Calculated properties

Within r2SCAN meta-GGA, Yb3TlN (space group Pm-3m) is found to have an ytterbium 5d density of states at the Fermi energy per eV per ytterbium atom of 0.39, an ytterbium 4f density of states at the Fermi energy per eV per ytterbium atom of 3.32, a thallium 6s density of states at the Fermi energy per eV per thallium atom of 0.010, a thallium 6p density of states at the Fermi energy per eV per thallium atom of 0.54 and a nitrogen 2p density of states at the Fermi energy per eV per nitrogen atom of 0.16.
Within r2SCAN+rVV10, trigonal AtBr₇Nb₃ (space group P3m1, no. 156) is found to have a conduction-band density-of-states effective mass of 6.6 mₑ, an effective density of states at the conduction band edge at 300 K of 4.2e+20 cm⁻³, a splitting between the lowest CB and the next like-spin CB of 0.14 eV, an effective mass of a hole (m*_h) of 9.0 mₑ, a m*_DOS,h of 8.9 mₑ and an effective density of states for holes at T = 300 K of 6.7e+20 cm⁻³.
Within r2SCAN meta-GGA, monoclinic Cu₃Si₂Zr (space group C2/m, no. 12) is found to have a second-order elastic constant C11 of 218 GPa, a second-order elastic constant C12 of 115 GPa, a second-order elastic constant C13 of 126 GPa, a second-order elastic constant C22 of 234 GPa, a second-order elastic constant C23 of 102 GPa and a second-order elastic constant C33 of 218 GPa.
Within r2SCAN+U, orthorhombic Cr₂O₈PaZn (space group F222, no. 22) is found to have a computed minimum direct band gap of 0.67 eV and a computed E_g (with SOC) of 0.56 eV.
Within r2SCAN meta-GGA, monoclinic Cu₃MnPd₆ (space group P2₁/m, no. 11) is found to have a formation energy from the elements of -0.20 eV per atom.
triclinic C₉H₇ClF₃NO₄S (space group P1̄, no. 2) was studied in r2SCAN+rVV10 shifted to the HSE06 gap, where its optical absorption edge at 1 μm⁻¹ (direct transitions only) equals 3.88 eV, its computed onset energy in excess of the band gap E_g equals 0.00 eV, its optical absorption edge at 10 μm⁻¹ (direct transitions only) equals 3.91 eV, its direct optical absorption coefficient α at λ = 589 nm equals 0.00 per μm and its maximum theoretical PV efficiency for a 0.5-micrometer-thick absorber (direct absorption only) equals 0.1 %.
Within r2SCAN meta-GGA, cubic Ir₃Pa (space group Pm3̄m, no. 221) is found to have an optical dielectric constant (real part, 633 nm) of 8.8 and an ε_2 at 633 nm of 21.
Cs2WBr4Cl2 (space group C2/m) was studied in r2SCAN+U+rVV10, where its conduction-band density-of-states effective mass equals 4.0 mₑ, its effective density of states at the conduction band edge at 300 K equals 2e+20 cm⁻³, its splitting between the lowest CB and the next like-spin CB equals 1.02 eV, its effective mass of a hole (m*_h) equals 3.2 mₑ, its m*_DOS,h equals 3.0 mₑ and its effective density of states for holes at T = 300 K equals 1.3e+20 cm⁻³.
rhombohedral Ac₆CmO₁₂ (space group R3̄, no. 148) was studied in r2SCAN meta-GGA, where its computed band gap equals 0.78 eV.
C38H36 (space group P-1) was studied in r2SCAN+rVV10, where its ΔE_hull equals 170 meV atom⁻¹, its E_coh equals 5.08 eV per atom and its density equals 1.23 g cm⁻³.
Within r2SCAN meta-GGA, orthorhombic GeLa₆Sn₂ (space group Amm2, no. 38) is found to have a net spin moment of 0.11 Bohr magnetons per atom.
Within r2SCAN meta-GGA, KScS2 (space group R-3m) is found to have an electron effective mass in the ab plane of 0.66 mₑ and a conduction-band effective mass along c of 1.1 mₑ.